| Crystal | Case | Method | Remark | Result |
|---|---|---|---|---|
| adsorbed HCHO on Al-terminated θ-CuAl2(001) | - | RPBE//rev-vdW-DF2 | the same calculation in rev-vdW-DF2 missed its lab check | adsorption energy E_ads (negative = bound) -1.89 eV; reaction energy to form it from the gases CH4, H2O and H2 0.48 eV |
| ZnEt2 adsorbed on amorphous SiO2 with 2.1 OSiMe3 and 2.1 OH per nm² | coverage 0.69 per nm², intact | ωB97M-V//r2SCAN+rVV10 | not checked against measurements; one small patch, and a learned potential made the glass; the surface is metastable, as it has a lower form | adsorption energy (negative if bound) -0.90 eV |
| AlBr2I on the γ-TiAl(110) surface terminated by Al | - | r2SCAN+rVV10//rev-vdW-DF2 | the same calculation in rev-vdW-DF2 missed its lab check; the slab's lower magnetic state isn't used | adsorption energy E_ads (negative = bound) -2.30 eV; formation energy (reference phases: Al(s), HBr(g), HI(g), H2(g)) -5.33 eV |
| SiH2(NEt2)2 adsorbed on fluorinated α-Al2O3(0001), with 15.3 bridging F per nm² | coverage 0.73 per nm², intact | HSE06-D3//r2SCAN+rVV10 | not checked against measurements | adsorption energy (negative if bound) -0.68 eV |
| AlH(N(CH3)2)2 adsorbed on Al/Ni-terminated NiAl(110) | - | RPBE//rev-vdW-DF2 | the same calculation in rev-vdW-DF2 missed its lab check | adsorption energy E_ads (negative = bound) -1.17 eV; formation energy (reference phases: Al(s), CH4(g), NH3(g), H2(g)) 3.38 eV |
| Si-terminated C49-TiSi2(021) slab (cell edges a < c < b) with adsorbed CH3OH | - | r2SCAN+rVV10//rev-vdW-DF2 | the same calculation in rev-vdW-DF2 missed its lab check | adsorption energy E_ads (negative = bound) -0.57 eV; reaction energy to form it from the gases CH4, H2O and H2 0.71 eV |
| c-CH2CH2CH2CH2CH2/Ru(10-15) | - | optB88-vdW//rev-vdW-DF2 | the same calculation in rev-vdW-DF2 missed its lab check | adsorption energy E_ads (negative = bound) -0.79 eV; E_form using CH4 gas and H2 gas as references 2.68 eV |
| NH3 adsorbate on a fluorinated wz-ZnO(0001) slab with 5.6 bridging F per nm² | coverage 0.92 per nm², intact | HSE06-D3//r2SCAN+rVV10 | not checked against measurements; the slab has an unscreened polarization field; a bond of the surface opens | adsorption energy (negative if bound) -1.34 eV |